[r²SCAN] PbTcO3 (space group R-3c): volume per atom = 12.6 Å3/atom
[r2SCAN+rVV10] CoCl2 (space group Pbca, orthorhombic): mass density = 4.16 g/cm³, E_coh = 3.29 eV per atom; vs experiment: CoCl2 (R-3m): cohesive energy = 3.42 eV per atom (heats of formation); CoCl2 (hexagonal, R-3m): density = 3.36 g/cm³ (298 K)
[r2SCAN+rVV10] La2NBr3 (space group Ibam): magnetic moment = 0.00 μB per atom
[r²SCAN] K2C3O7 (space group C2, monoclinic): mass density = 2.07 g/cm³, E_coh = 5.33 eV per atom
[r²SCAN] MgMnN2 (space group I41/amd): highest magnetic moment on any atom = 2.75 μ_B, net magnetization = 0.95 T, Fermi-level spin polarization magnitude = 96 %, ferromagnetic stabilization energy relative to the lowest competing magnetic order = 6.7 meV per magnetic atom
[r2SCAN+rVV10] CsSnAs (space group Pnma, orthorhombic): mass density = 5.05 g/cm³, ΔE vs. competing phases = -5 meV per atom, E_coh = 2.95 eV per atom
[HSE06] CsYZnTe3 (space group Cmcm, orthorhombic): calculated minimum direct band gap = 2.14 eV
[r2SCAN+U+rVV10] VBr3 (space group C2/m): calculated minimum direct band gap = 1.15 eV